[r2SCAN meta-GGA] trigonal AsBi2Zr6 [P31m, no. 157], indium replacing bismuth, 1 in 6: density of electronic states g(E) within roughly 0.4 eV on either side of the Fermi level = 0.672 states/eV per atom